First-principles data

According to rVV10, C₃H₅N₉ [P1̄] (+1% biaxial strain in the (001) plane) has a computed minimum vertical band gap of 3.196 eV.
At the HISS level, 9R-ZnS [R3m] shows a computed minimum vertical band gap of 3.975 eV and a reciprocal of the direction-averaged inverse hole effective mass of 0.442 m_e. In the lab, ZnS (cubic, F-43m) shows a band gap of 3.68 eV (298 K). In the lab, ZnS (phase not stated) shows a hole mass of 0.58 m_e (300 K, zincblende and wurtzite not distinguished).
According to GW (G0W0@r2SCAN), SbS₂ [C2/m] (+1.5% biaxial strain in the (001) plane) has a computed minimum vertical band gap of 1.831 eV.
At the HSE06 level, CsGeBiCl₆ [P312] shows a computed minimum vertical band gap of 4.050 eV, a shear modulus (VRH average) of 2.38 GPa, an E_Hill of 6.71 GPa, an elastic tensor component C11 of 20.23 GPa, an elastic tensor component C12 of 17.22 GPa and an elastic tensor component C13 of 8.47 GPa.
According to HSE12, Ca2BiInS5 [Cmc21] (at 2 GPa) has a computed minimum vertical band gap of 3.086 eV.
At the HSE06 level, ZrBi₂CaO₆ [R3] shows a computed minimum vertical band gap of 4.388 eV and a median optical transition energy E_med of 7.425 eV.
According to HSE06, cadmium cyanamide (CdCN₂) [R3̄m] has a computed minimum vertical band gap of 3.677 eV.
According to r2SCAN, Sr2SnH8 [C2/m] has a computed minimum vertical band gap of 2.976 eV.